Simulation summary

## SrCa2(PO4)2 [R-3m]
r²SCAN results
atomic volume: 11.8 Å³ per atom